When BaP2O6 [P2_12_12_1] is calculated with r²SCAN, the powder d is 0.05 pm/V, the largest d with pump and harmonic polarised alike is 0.08 pm/V and the Miller ratio is 0.012 pm/V.
We ran r2SCAN+rVV10 on CaCuVTe3 [P2_1/m] (T = 300 K) and found that its frequency below which heat is carried (50%) is 31 cm-1 and its frequency below which heat is carried (90%) is 95 cm-1.
When PrTeCl [P4/nmm] (T = 600 K) is calculated with r2SCAN+rVV10, the frequency below which heat is carried (50%) is 67 cm-1 and the frequency below which heat is carried (90%) is 186 cm-1.
When LaYGa2O6 [Pmc2_1] is calculated with r²SCAN, the largest shear thickness coupling k2 is 0.2 %, the largest clamped film e31f is 0.35 C/m² and the largest harvesting figure is 0.64 GPa.
We ran r2SCAN+U on Ni2ZrSnO6 [R3] (T = 600 K) and found that its lattice thermal conductivity is 6.1 W/(m K), its isotopically pure lattice thermal conductivity is 6.1 W/(m K), its lattice thermal conductivity in 100 nm grains is 4.2 W/(m K), its lattice thermal diffusivity is 1.8 mm²/s, its isochoric heat capacity is 3.44 MJ/(m³ K) and its heat capacity weighted anharmonic linewidth percent of frequency is 3.7.
When Ba2HfS4 [I4/mmm] is calculated with r2SCAN and r2SCAN+rVV10, the highest polar longitudinal frequency is 427 cm-1.
When Ba2AlTe4 [P21/m] is calculated with HSE06+SOC, the undoped Seebeck coefficient (third, 300 K) is 37 μV/K, the undoped Seebeck coefficient (third, 600 K) is 35 μV/K and the undoped Seebeck coefficient (third, 900 K) is 123 μV/K.
When Pd2B [Pnnm] is calculated with r²SCAN, the resistivity at 300 K (a) is 10 μΩ cm, the resistivity at 300 K (b) is 7.8 μΩ cm and the resistivity at 300 K (c) is 23 μΩ cm.
When alpha-BaAl2Ge2 is calculated with HSE06+SOC, the undoped conductivity over relaxation time (a, 300 K) is 7.4 ×10¹⁸ per Ω m s, the undoped conductivity over relaxation time (a, 600 K) is 9.6 ×10¹⁸ per Ω m s, the undoped conductivity over relaxation time (a, 900 K) is 12 ×10¹⁸ per Ω m s, the undoped conductivity over relaxation time (b, 300 K) is 15 ×10¹⁸ per Ω m s, the undoped conductivity over relaxation time (b, 600 K) is 20 ×10¹⁸ per Ω m s and the undoped conductivity over relaxation time (b, 900 K) is 27 ×10¹⁸ per Ω m s.
We ran r²SCAN on the Ag 3d core level of Ag4HgGe2S7 [Cc] (reference: silver, in space group 225) and found that its binding energy from the valence band top is 367.27 eV, its binding energy shift is -1.03 eV, its initial state part of the shift is -1.93 eV and its screening part of the shift is 0.90 eV.
We ran r²SCAN on Y2Ni2Sn [Immm] and found that its phonon energy below which half of the resistivity at 77 K lies is 12 meV.
When conduction electrons in K2PtCl4 [P4/mmm] is calculated with r2SCAN+SOC, the Seebeck coefficient at 300 K (doping 1e+18 per cm³) is -538 μV/K, the Seebeck coefficient at 300 K (doping 1e+19 per cm³) is -342 μV/K, the Seebeck coefficient at 300 K (doping 1e+20 per cm³) is -161 μV/K and the Seebeck coefficient at 300 K (doping 1e+21 per cm³) is -48 μV/K.